Calculated properties

| Formula | System | Method | Remark | Adsorption energy (negative if bound) [eV] |
|---|---|---|---|---|
| SiH2(NHtBu)2 adsorbed on hydroxylated wurtzite ZnO(0001), with 5.6 bridging OH per nm² | coverage 0.69 per nm², intact | HSE06-D3//r2SCAN+rVV10 | not checked against measurements; the slab has an unscreened polarization field; a bond of the surface opens | -2.34 |
| W(CO)6 on Si(110) terminated by one H atom per surface Si atom | coverage 0.80 per nm², intact | r2SCAN+rVV10 | not checked against measurements | -0.34 |